{"compound": "low-density a-InGaZnO4 model with ρ = 5.53 g·cm⁻³", "system": "O atom (bonded to 2 Ga and 1 Zn at 1.85 to 2.13 Å), defect-free, quenched sample 8", "method": "HSE06 on r²SCAN geometries", "remark": "such values missed their lab check; a learned potential made the glass", "¹⁷O quadrupolar coupling constant C_Q [MHz]": 4.23}